Simulation summary

compound	space group	system	method	remark	result
gas-phase ion-pair formation e⁻ + Co(allyl)(CO)3 → Co(allyl)(CO)2⁻ + CO⁺ + e⁻	-	-	r²SCAN-D4//ωB97X-D3(BJ)	not checked against measurements; the double hybrid and the other functionals disagree	0 K thermochemical threshold energy 14.12 eV
amorphous oxide of Ga and Zn in the atomic ratio 1:1	-	O atom (bonded to 1 Ga and 2 Zn; 3.54 Å from the defect) at an O vacancy (charge +2; the missing O was bonded to 1 Ga and 3 Zn; nearest metals Ga at 2.1 Å, Zn at 2.2 Å, Zn at 2.2 Å, Zn at 2.2 Å and Ga at 3.0 Å)	LAK on r²SCAN geometries	such values missed their lab check; a learned potential made the glass; includes a lasting rearrangement of the glass	¹⁷O quadrupole coupling C_Q (eQV_zz/h) 5.05 MHz
gas-phase reaction SiMe3(OEt) + H2O → SiMe3(OH) + EtOH	-	-	CCSD(T)//PBE0-D3(BJ)	not checked against measurements; the barrier from the reactants' complex may be much higher	enthalpy of activation at 298 K (one step, relative to separated reactants) 125.5 kJ/mol
gas-phase reaction BMe3(NMe3) → BMe3 + NMe3	-	-	a collision-limit estimate on ωB97M(2)//PBE0-D3(BJ)	not checked against measurements	log₁₀ of the upper-bound high-pressure-limit rate coefficient in s⁻¹ at 200 °C 12.0
H₂O(a) → OH(a) + H(a) on the Rh(111) surface with a preadsorbed chlorine density of 7.0 atoms/nm²	-	1.01 nm² surface supercell	r²SCAN+rVV10//rev-vdW-DF2	not checked against measurements; the slab's lower magnetic state isn't used	ΔE_rxn (species adsorbed separately) 1.01 eV
gaseous BiH2I	-	-	PBE0-D3(BJ)	-	distance from the central Bi to the ligand H atom 1.789 Å; distance from the central Bi to the ligand I atom 2.806 Å; intrinsic atomic orbital charge on the central Bi 0.45 e; atoms-in-molecules (AIM) charge of the central Bi atom 0.93 e
clean Cu(111) surface	-	inhibitor layer of 1-octanethiol (bound by OctSH → C8H17S* + ½ H2), 1.48 nm² surface unit cell	RPBE//r²SCAN+rVV10	r2SCAN+rVV10 missed its lab check on layers' densities and losses	ΔE per molecule added, θ = 4 → 4.7 nm⁻² 0.48 eV; ΔE per molecule added, θ = 4.7 → 5.4 nm⁻² 0.10 eV; ΔE per molecule added, θ = 5.4 → 6.1 nm⁻² 0.89 eV; ΔE per molecule added, θ = 6.1 → 6.7 nm⁻² 9.16 eV
interfacial Ti at coincident Mo(110)/TiN(001)	-	A = 0.84 nm² per solute, coincidence lattice of 12:10 surface meshes, azimuthal rotation 26.2°, TiN strained by -1.9% and -4.1%	RPBE	the same calculation in r2SCAN missed its lab check; an idealized interface, with no sites tried inside the TiN; the fracture surfaces are metastable	solute-induced change in the work of separation per solute atom in the Rice-Wang model, solute on the Mo side after fracture (negative = embrittling) -0.06 eV
an isolated pair of neutral Be and V atoms	-	lowest electronic state found, spin-unrestricted	scalar-relativistic CCSD(T)	unlike r2SCAN's	twice the total spin projection (2S_z) at 0.2 Å 3; twice the total spin projection (2S_z) at 1.3 Å 1; twice the total spin projection (2S_z) at 1.5 Å 3
interstitial O in amorphous In-Ga-Zn oxide (In:Ga:Zn = 4:1:1)	-	at a site where it rests at charge 0 as a peroxide ion, with O bonded to Ga at 1.94 Å, Zn at 2.11 Å, In at 2.47 Å, and O bonded to In at 2.25 Å, In at 2.29 Å	HISS	a learned potential made the glass; not checked against measurements, and a related check on crystals missed; one site in one model	transition level ε(0/2−) measured down from the CBM 1.19 eV; transition level ε(0/2−) measured from the VBM 1.91 eV
reaction Ti(N(CH3)2)2(NH3)* → Ti(HN(CH3)2)(N(CH3)2)(NH2)* on N/Ti-terminated TiN(100)	-	-	harmonic transition-state theory on r²SCAN+rVV10//rev-vdW-DF2	the same calculation in rev-vdW-DF2 missed its lab check on barriers	log10 of the forward rate constant in s⁻¹ at 200 °C 4.0; log10 of the forward rate constant in s⁻¹ at 300 °C 5.7; log10 of the forward rate constant in s⁻¹ at 400 °C 6.8; log10 k_b(300 °C) in s⁻¹, backward reaction 5.7
B2 RuAl	Pm-3m	Re on Al's site	r2SCAN	not checked against measurements	Ω_rel 2.4 Å^3; slope of the defect formation energy versus biaxial strain in the (001) plane (tensile positive) -36 meV/%; ∂E_form/∂ε for [100] uniaxial loading with free lateral relaxation, tensile strain positive -12 meV/%
reaction RhCl* + H* → Rh* + HCl* on Si-terminated MnP-type RhSi(011) (axes b < a < c)	-	-	harmonic transition-state theory on rev-vdW-DF2	this method missed its lab check on barriers	log10(k_f/s⁻¹) at 200 °C, per site at unit coverages -1.0; log10(k_f/s⁻¹) at 300 °C, per site at unit coverages 1.7; log10(k_f/s⁻¹) at 400 °C, per site at unit coverages 3.5; log10 of the reverse rate constant in s⁻¹ at 300 °C, per site at unit coverages 12.2
single Ta atom adsorbed on a free-standing 1H-MoS₂ monolayer containing one substitutional Re at one Mo site	-	-	r²SCAN+rVV10	this method missed its lab check; a lower state that displaces an atom of the sheet isn't counted	E_b at the lowest-energy site, relative to the free atom (positive = bound) 6.08 eV; E_f at the lowest-energy site (μ_Ta = bulk Ta) 2.23 eV; energy at the global minimum site vs. adatom on the pristine sheet -2.96 eV
amorphous Al2O3 with 7.2 F per nm²	-	N atom (bonded to 2 C and Si; one of 2 alike) of intact adsorbed SiH(NMe2)3, coverage 0.90 per nm²	r²SCAN ΔSCF on r²SCAN+rVV10 geometries	not checked against measurements; one small patch, and a learned potential made the glass; the surface is metastable, as it has a lower form	N 1s XPS chemical shift vs. gas-phase SiH[N(CH3)2]3 (N bonded to 2 C and Si) 1.23 eV; initial-state component of the N 1s chemical shift with respect to N with one Si and 2 C neighbours in tris(dimethylamino)silane vapour 1.92 eV; final-state (screening) part of the N 1s shift (relative to N bonded to 2 C and Si in gaseous SiH(NMe2)3) -0.69 eV
amorphous SiOCN with 11% H (modelled as Si40O40N18C10H14)	-	reaction Si-N + H2 → Si-H + H-N of one molecule with one Si-N bond, at one 1.71 Å bond picked as typical, with the attacked Si bonded to 1 O and 3 N, and the leaving N to 3 Si at angles of 117° and 135° to the bond	r²SCAN+rVV10	the glass is a bond-switching model; the attacked bond doesn't fully break; a higher saddle may lie on the way	zero-point energy correction to the transition-state energy relative to the free gas and the empty glass 0.17 eV